Calculated properties

According to r2SCAN meta-GGA, KNO2 (Imm2) has a computed energy band gap of 2.9 eV.